Calculated properties

## ZnBe3Se4 (P-43m)
hybrid DFT (HSE06) results
computed E_g (direct): 3.56 eV
bandgap calculated with spin–orbit coupling (SOC): 3.41 eV

## titanyl bromide (Imm2)
HSE06+D3 results
computed E_g (direct): 2.77 eV
bandgap calculated with spin–orbit coupling (SOC): 2.57 eV
volumetric mass density: 4.36 g/cc
E_hull (compound itself excluded from the hull): 93 meV per atom
experiment: TiOBr2 (phase not stated): density 3.42 g/cm³ (293 K)